DFT results

With DFT-HSE06, we obtain for Ta$_{4}$Nb$_{3}$HfGe$_{4}$ (space group Amm2) (remark: doubtful: the cell and its end members may not have kept one structure) a formation energy referenced to the I4/mmm phases of HfTaGe and NbTaGe of -7.629 meV per atom.